| crystal | space group | system | method | result |
|---|---|---|---|---|
| Sc2PdGa8 | P4/mmm | - | r2SCAN | net magnetization 0.00 μB per atom |
| Ti4Ge3Si | P21/m | - | PBEsol | formation energy -0.71 eV per atom |
| TlBiO3 | R3c | - | r2SCAN | formation energy -1.00 eV per atom |
| Ga2BiP | I-42d | interstitial Na | the study of a defect (r²SCAN+rVV10, against HSE06's band edges) | mid-gap defect formation energy in the most favourable chemical-potential limit 1.13 eV; midgap interstitial formation energy E_form relative to the elemental phase 0.24 eV |
| Ba6CaHf(BO3)6 | R-3 | - | HSE06 | calculated min. direct gap 6.42 eV |
| Ruddlesden–Popper Sr3Ru2O7 | I4/mmm | - | r2SCAN | equilibrium crystal shape (ECS) elongation 1; flatness of the Wulff polyhedron 1.36; fraction of the Wulff shape covered by the predominant {hkl} family 39.6 %; weighted surface energy of the Wulff shape 0.98 J/m²; formation energy ΔEf for a 5 nm crystallite -2.117 eV per atom; degree of sphericity of the equilibrium crystal habit 0.88 |
| K3Au5Pb | Imma | - | r2SCAN | theoretical density 9.12 g cm⁻³; energy above the convex hull of competing phases -20 meV atom⁻¹; atomization energy per atom 2.86 eV per atom; electronic DOS g(EF) 0.20 per eV per atom |
| InGaN2(1 1 0) surface | I-42d | - | r²SCAN+rVV10 | surface energy 1.94 J/m² |
| ZnMnIn4S8 | Cm | - | r²SCAN+rVV10 | calculated bandgap energy 0.85 eV |
| Rb2SnTe5 | I4/mcm | - | r²SCAN+rVV10 | incompressibility 20 GPa |
| NaHf3N4 | C2/m | - | r2SCAN | shear modulus of elasticity 164 GPa; modulus of elasticity 393 GPa |
| PtGe32Si31 | P-43m | - | r2SCAN | theoretical density 4.12 g cm⁻³; energy above the convex hull of competing phases 46 meV atom⁻¹; atomization energy per atom 4.26 eV per atom; electronic DOS g(EF) 0.09 per eV per atom |